Computed values

Task: estimate the HSE06@PBE result for a nanosheet of In₄TeSe₂S (remark: doubtful).
Answer: E_vac − E_CBM 4.02 eV

Task: estimate the DFT (PBE) result for tetragonal Mn [I4/mmm, No. 139].
Answer: electronic DOS in a window of about ±0.4 eV centered on the Fermi energy 1.253 states/eV per atom and maximum spin magnetic moment on a single atom 1.904 μB
Experimentally, Mn (γ) has an ordered moment of 2.4 μB (for Mn, antiferromagnetic).